crystal  case  method  remark  result
hexagonal La2O3(0001) hydroxylated to 10.0 OH groups/nm²  surface O atom (bonded to H and 2 La, and to Zn of the adsorbate; level with the adsorbate-free surface's top heavy atom; one of 3 alike) beside the adsorbed product of the step O-H* + ZnEt2 → O-ZnEt* + C2H6, coverage 0.83 per nm²  r2SCAN on r2SCAN+rVV10 geometries  one of several forms of this termination; the surface is metastable, as it has a lower form; the product may have lower forms  ground-state QTAIM charge of O -1.33 e; full span of initial-state O 1s XPS shifts within the set of like atoms (highest − lowest) 0.27 eV
clean monoclinic HfO2(001) slab  surface O atom (bonded to Hf, and to O of the adsorbate; 0.1 Å below the adsorbate-free surface's top heavy atom) beside intact adsorbed RuO4, coverage 0.95 per nm²  r2SCAN on r2SCAN+rVV10 geometries  the surface is metastable, as it has a lower form; a bond of the surface opens  ground-state QTAIM charge of O -0.60 e
α-cristobalite SiO2(101) surface with 4.9 single silanol groups per nm²  surface O atom (bonded to Si, and to Al of the adsorbate; 0.4 Å below the adsorbate-free surface's top heavy atom; one of 2 alike) beside the adsorbed product of the step O-H* + O-AlCl2* → (O)2AlCl* + HCl (earlier: AlCl3 monomer binds at O-H and loses Cl as HCl), coverage 0.61 per nm²  r2SCAN on r2SCAN+rVV10 geometries  the product may have lower forms  ground-state QTAIM charge of O -1.62 e; Bader atomic charge q(O) in the core-hole final state, hole charge counted -0.89 e; full span of initial-state O 1s XPS shifts within the set of like atoms (highest − lowest) 0.07 eV
hydroxylated wurtzite ZnO(0001) (5.6 bridging OH/nm²)  surface O atom (bonded to H and 2 Zn; 0.2 Å above the adsorbate-free surface's top heavy atom; one of 2 alike) beside the adsorbed product of the step O-H* + AlMe2(OiPr) → O-AlMe(OiPr)* + CH4, coverage 0.92 per nm²  r2SCAN on r2SCAN+rVV10 geometries  the slab has an unscreened polarization field; the product may have lower forms  ground-state QTAIM charge of O -1.27 e; Bader atomic charge q(O) in the core-hole final state, hole charge counted -0.83 e; full span of initial-state O 1s XPS shifts within the set of like atoms (highest − lowest) 0.12 eV